Simulation summary

When mercury indium sulfide in I4̄, tetragonal is calculated with GGA-PBEsol, the lattice parameter along the a axis is 5.647 Å, the unit-cell parameter c is 11.09 Å, the theoretical density is 5.247 g/cm³, the ⟨dNN⟩ is 2.486 Å and the average nearest-neighbor distance around In (CN = 4) is 2.477 Å. In experiments on HgIn2S4 (spinel, Fd-3m), the density is 5.79 g/cm³ (directly measured density).
When MnCoNi₂ in P4/mmm, tetragonal is calculated with rSCAN, the net magnetization is 1.62 μ_B/atom.
We ran GGA-PBEsol on Cu₃FeSe₂S₂ in Cmm2, orthorhombic (1 + 1 superlattice) and found that its heat of formation is -0.26 eV per atom.
We ran SOGGA11 on CoAlGe in P4/nmm, tetragonal and found that its volume per atom is 14.8 Å³ per atom.
When CrHfCN in I4̄m2, tetragonal (1 + 1 superlattice) is calculated with PBEsol+DMFT, the largest lasting magnetic moment of any d shell in the paramagnetic regime is 2.558 Bohr magnetons and the maximum instantaneous local moment of a d shell is 2.902 Bohr magnetons.
When Zr₄RhCu in Cmmm, orthorhombic is calculated with PBEsol+DMFT, the largest lasting magnetic moment of any d shell in the paramagnetic regime is 0.069 Bohr magnetons, the maximum instantaneous local moment of a d shell is 1.222 Bohr magnetons and the ratio of the quasiparticle effective mass to the band mass is 1.021.
We ran r²SCAN on AuAlS2 in P3m1 (remark: doubtful) and found that its electron effective mass is 0.20 m_e.
We ran PBEsol+DMFT on WMoAsPBr2 in P3m1 (1 + 1 superlattice) and found that its largest lasting magnetic moment of any d shell in the paramagnetic regime is 0.000 Bohr magnetons and its maximum instantaneous local moment of a d shell is 1.717 Bohr magnetons.
When NiSiGe in P4/nmm, tetragonal (1 + 1 superlattice) is calculated with MVS, the mean density of states in a window of roughly ±0.4 eV centred on EF is 0.282 states/eV per atom.
When Ti₂AgAu in Pmm2, orthorhombic (1 + 1 superlattice) is calculated with AM05 (remark: doubtful: the result may owe much to the strain of another method's geometry), the maximum spin magnetic moment on a single atom is 0.476 Bohr magnetons.
When ZrNbMo₂Si₂ in Pmn2₁, orthorhombic is calculated with PET-MAD-S 1.6 (machine-learned potential), the volume per atom is 16.2 Å³ per atom.
We ran r²SCAN on Nb₄MoCo₃ in P4/mmm, tetragonal and found that its mean density of states in a window of roughly ±0.4 eV centred on EF is 1.084 states/eV per atom.
We ran GGA-PBEsol on PdPtTe₂ in P3̄m1, trigonal (3 + 3 superlattice) and found that its volume per atom is 21.2 Å³ per atom.
We ran AM05 on V₂B₃ in Cmcm, orthorhombic and found that its mean density of states in a window of roughly ±0.4 eV centred on EF is 0.395 states/eV per atom.
When Ge₃SSeTe in Imm2, orthorhombic is calculated with GGA-PBEsol, the calculated bandgap is 0.00 eV.
When NiAs-type aluminum phosphide is calculated with PET-MAD-S 1.6 (machine-learned potential), the shear modulus (VRH average) is 42.96 GPa, the Young's modulus E in the Hill approximation is 112.8 GPa, the stiffness matrix element C11 is 171.1 GPa, the stiffness matrix element C12 is 69.85 GPa, the stiffness matrix element C13 is 52.58 GPa and the stiffness matrix element C33 is 213.2 GPa.